a-InGaZnO₄ (low density, 5.24 g/cc), Zn atom (bonded to 4 O; 3.06 Å from the defect) at an O vacancy (charge +2; the missing O was bonded to 2 In and 2 Zn; nearest metals Zn at 2.3 Å, In at 2.5 Å, Zn at 3.1 Å, Ga at 3.3 Å and In at 3.3 Å) by r2SCAN (remark: not checked against measurements; a learned potential made the glass; without the cell's charged background, about 0.2 eV higher per unit of positive charge; with the core hole its sign may differ) → initial-state Zn 1s binding-energy shift (relative to its element's mean in the defect-free film) 0.03 eV, initial-state Zn 1s binding-energy shift (relative to the same atom without the defect) 0.38 eV